First-principles data

compound; space group; case; theory; remark; maximum zone-center phonon frequency (no LO-TO splitting) [cm^-1]
Hg2Mg2SSeTe2; Cmm2, orthorhombic; in the unit cell of Cd2Hg2SSeTe2; PBEsol; without LO-TO splitting; 303
AuPt5; P4/mmm, tetragonal; (001) plane strained biaxially by -1.2%; BEEF-vdW; without LO-TO splitting; 167
BaCaS2; R-3m; -; PBEsol; without LO-TO splitting; 245
FeTi4; I4/m, tetragonal; at 6 GPa; r2SCAN; without LO-TO splitting; 300
BaBiK; F-43m, cubic; -; PET-OMat-S+D3(BJ) (machine-learned potential); without LO-TO splitting; 110
MoSiZr; Fmmm, orthorhombic; -; PBEsol; without LO-TO splitting; 433
CaLa2OPt; P4/mmm, tetragonal; -; PBEsol; without LO-TO splitting; 470
CsLiSe; P-6m2, hexagonal; -; PBEsol; without LO-TO splitting; 331